Computed values

When the reaction Mn* + NbF5(g) → [1 Nb in Mn's place, with 3 F adsorbed]* + MnF2(g) at a top Mn atom (originally bonded to 5 O) on (100)-oriented MnO with a clean surface (periodic surface cell, 1.35 nm² in area) is calculated with rev-vdW-DF2//r2SCAN+rVV10 (remark: not checked against measurements), the reaction energy of the conversion is -0.41 eV.
When the reaction Y* + SiBr4(g) → [1 Si in Y's place, with 1 Br adsorbed]* + YBr3(g) at a top Y atom (originally bonded to 5 O) on bare bixbyite Y2O3(111) (1.94 nm² cell) is calculated with HSE06-D3(BJ)//r2SCAN+rVV10 (remark: not checked against measurements), the reaction energy of the conversion is -2.28 eV.
We ran HSE06-D3(BJ)//r2SCAN+rVV10 on the reaction Si* + NbCl5(g) → [1 Nb in Si's place, with 1 Cl adsorbed]* + SiCl4(g) at a top Si atom (originally bonded to 4 O) on amorphous SiO₂ with 1.4 free OH per nm² (periodic surface cell, 1.45 nm² in area) (remark: not checked against measurements; a state may be metastable; one patch of a glass that a learned potential made; the site is in a strained three-membered ring; the surface is metastable, as it has a lower form) and found that its reaction energy of the conversion is -0.16 eV.